Simulation summary

According to r2SCAN meta-GGA, In2Al (P-1) has a ρ of 6.13 g/cm^3, a cohesive energy of 2.79 eV atom⁻¹ and a DOS(E$_{F}$) of 0.40 per eV per atom.
According to r²SCAN+rVV10, trigonal AgBi$_{9}$Li$_{26}$ (P31m) has an E$_{form}$ of -0.59 eV atom⁻¹.
According to r²SCAN+U+rVV10, FeWCl5 (Ama2) has a ρ of 3.82 g/cm^3 and a formation energy with respect to competing phases of 92 meV per atom.
At the r2SCAN meta-GGA level, rhombohedral Ca$_{6}$Ge$_{2}$LiNiO$_{12}$ (R32) shows a ρ of 4.22 g/cm^3 and a cohesive energy of 5.32 eV atom⁻¹.
According to r2SCAN meta-GGA, orthorhombic CoSbTe (Pmn2$_{1}$) has a bulk modulus B$_{0}$ of 100 GPa.
According to r2SCAN meta-GGA, monoclinic Al$_{3}$FeRb$_{2}$ (C2/m) has a maximum atomic magnetic moment μ$_{max}$ of 1.61 μB, a μ_0M_s of 0.00 T, a magnitude of the spin polarization at the Fermi level of 0.00 % and an energy of the lowest non-ferromagnetic order relative to the ferromagnetic state of -395 meV per magnetic atom.
At the r2SCAN meta-GGA level, cubic Pd$_{3}$S$_{4}$ (Fd$\bar{3}$m) shows a bulk modulus B$_{0}$ of 114 GPa.
According to r2SCAN meta-GGA, orthorhombic Al$_{2}$MoTi$_{5}$ (Amm2) has a bulk modulus B$_{0}$ of 130 GPa.